Computed values

hexagonal CaRuO<sub>3</sub> (calcium ruthenium trioxide) (space group P6<sub>3</sub>22), Y incorporated on the Ca sublattice, 1-in-6 replacement; AM05 (remark: doubtful: it includes the strain energy of another functional's geometry); substitution energy -1.6 eV
Ru2Ni7PtPd2 (space group I4mm); PBEsol; volume 12 Å³/atom
tetragonal K<sub>2</sub>AuBr<sub>4</sub> (space group P4/mmm), neutral Au monovacancy, 28-atom supercell; r2SCAN; density of states within about 0.4 eV of the Fermi level 0.221 states/eV per atom
Mn5Si3-type Zr<sub>5</sub>Si<sub>3</sub>, In incorporated on the Zr sublattice (15-fold site), 1-in-20 replacement; r2SCAN+SOC; density of states within about 0.4 eV of the Fermi level 0.517 states/eV per atom
tetragonal CdSb<sub>2</sub> (space group I4<sub>1</sub>22), Si incorporated on the Sb sublattice, 1-in-16 replacement; r2SCAN; computed widest gap near the Fermi level 0.260 eV; computed gap between filled and empty levels 0.000 eV
KNa2Au3AsP (space group R3m); PBEsol+D3(BJ) (remark: doubtful: it includes the strain energy of another functional's geometry); energy of mixing from KNa2Au3As2 and KNa2Au3P2 in the R-3m structure 0.833 meV/atom
orthorhombic MoPdRh<sub>7</sub> (space group Imm2); r2SCAN; energy of formation -0.1 eV/atom
monoclinic Cs<sub>4</sub>RhO<sub>4</sub> (space group C2/m); r2SCAN+rVV10; computed widest gap near the Fermi level 0.966 eV; computed gap between filled and empty levels 0.966 eV
monoclinic ZnBi<sub>2</sub>O<sub>4</sub> (space group C2/m), Ge incorporated on the Bi sublattice, 1-in-8 replacement; LDA (remark: doubtful: it includes the strain energy of another functional's geometry); substitution energy 0.0 eV
tetragonal FeCo<sub>2</sub>Pt<sub>5</sub>Ni<sub>2</sub> (space group P4/mmm), (110)-oriented surface, 5.7 Å thin film; r2SCAN; work function 5.1 eV
MoCu4Ni3 (space group Pmm2); r2SCAN; density of states within about 0.4 eV of the Fermi level 0.845 states/eV per atom; shear modulus (Hill average) 61.84 GPa; Young's modulus (Hill average) 167.6 GPa; Poisson's ratio (Hill average) 0.355; longitudinal speed of sound in a polycrystal 5.423 km/s; transverse speed of sound in a polycrystal 2.572 km/s
orthorhombic Ta<sub>5</sub>Si<sub>3</sub> (pentatantalum trisilicide) (space group Fmmm), Au incorporated on the Ta sublattice (site 1 of 3), 1-in-20 replacement; LDA (remark: doubtful: it includes the strain energy of another functional's geometry); substitution energy 2.2 eV
TiRu5Si4 (space group P4/mmm); SOGGA (remark: doubtful: it includes the strain energy of another functional's geometry); energy of formation -0.8 eV/atom
orthorhombic AgC<sub>4</sub>N<sub>3</sub> (silver(I) tricyanomethanide) (space group Ima2); LC-ωPBE; computed widest gap near the Fermi level 9.999 eV; computed gap between filled and empty levels 9.999 eV
monoclinic Hf<sub>3</sub>Zr<sub>14</sub>WP<sub>18</sub> (space group C2); HSE06; density of states within about 0.4 eV of the Fermi level 0.429 states/eV per atom
cubic Y<sub>2</sub>ZnAl (space group Fm-3m), neutral Zn antisite on the Al site, 32-atom supercell; PBEsol; density of states within about 0.4 eV of the Fermi level 0.702 states/eV per atom
orthorhombic Pd<sub>4</sub>NiCuSn<sub>2</sub> (space group Pmmm); HSE06; bulk modulus 155 GPa
tetragonal Ga<sub>2</sub>Se<sub>2</sub>Te (space group I4<sub>1</sub>md), Cl incorporated on the Te sublattice, 1-in-8 replacement; r2SCAN; substitution energy 0.3 eV
orthorhombic SrPt<sub>2</sub>In<sub>3</sub> (space group Cmcm); PBEsol; density of states within about 0.4 eV of the Fermi level 0.347 states/eV per atom; shear modulus (Hill average) 32.92 GPa; Young's modulus (Hill average) 86.91 GPa; Poisson's ratio (Hill average) 0.320; longitudinal speed of sound in a polycrystal 3.458 km/s; transverse speed of sound in a polycrystal 1.780 km/s
cubic Ra<sub>2</sub>ScWO<sub>6</sub> (space group Fm-3m), Nb incorporated on the W sublattice, 1-in-4 replacement; BEEF-vdW; density of states within about 0.4 eV of the Fermi level 0.259 states/eV per atom
trigonal TaPtS<sub>2</sub>Se<sub>2</sub> (space group P3m1), neutral Ta monovacancy, 24-atom supercell; r2SCAN+rVV10; mean outward shift of the defect site's first shell of neighbours -0.011 Å; largest shift of a host atom 0.105 Å
Nb3Cu2 (space group I4/mmm); PET-MAD-S 1.6 (machine-learned potential); shear modulus (Hill average) 43.44 GPa; Young's modulus (Hill average) 118.7 GPa; elastic constant C11 185.7 GPa; elastic constant C12 150.7 GPa; elastic constant C13 105.3 GPa; elastic constant C33 236.8 GPa
alpha-Na2Cr2O7 (space group P-1), Cl substituting for O (site 1 of 7), 1 in 28; HSE06; lattice constant a 7.309 Å; lattice constant b 6.987 Å; lattice constant c 7.617 Å; mean distance from the doped site to its nearest neighbour 2.196 Å; change in volume per atom 5.117 %
hexagonal CrIr<sub>2</sub> (space group P-62m), (10-10)-oriented surface, 18.5 Å thin film; BLYP; density of states within about 0.2 eV of the Fermi level 1.028 states/eV per atom; spin polarisation near the Fermi level 6.95 %; largest spin moment on one atom 2.381 μB
tetragonal Ba<sub>2</sub>WMoO<sub>8</sub> (space group I-4), Cl incorporated on the O sublattice (next to 1 W), 1-in-16 replacement; PBEsol; net spin moment of the cell 1 μB
hexagonal magnesium diboride, As incorporated on the Mg sublattice, 1-in-18 replacement; HSE06; density of states within about 0.4 eV of the Fermi level 0.182 states/eV per atom
D022 tantalum trialuminide; PBEsol+SOC; density of states within about 0.4 eV of the Fermi level 0.193 states/eV per atom
hexagonal Cu<sub>12</sub>InGaSn<sub>2</sub> (space group P-6m2); MACE-MPA-0 (machine-learned potential); elastic Debye temperature 290.4 K
rhombohedral CsBiSTe (space group R3m), (11-20)-oriented surface, 6.5 Å thin film; HSE06; computed smallest direct gap 1.892 eV
tetragonal ZrTiFe<sub>2</sub>Ir<sub>2</sub>Al<sub>2</sub> (space group P-4m2); DD-r2SCANH; computed widest gap near the Fermi level 0.816 eV; computed gap between filled and empty levels 0.816 eV
trigonal TiV<sub>3</sub>C<sub>2</sub>P<sub>2</sub> (space group P3m1), neutral vanadium monovacancy (site 2 of 3), 32-atom supercell; HSEsol; density of states within about 0.4 eV of the Fermi level 0.292 states/eV per atom
rhombohedral YAu<sub>4</sub>Zn<sub>3</sub> (space group R-3m), (10-10)-oriented surface, 6.4 Å thin film; PET-MAD-S 1.6 (machine-learned potential); surface energy 1.1 J/m2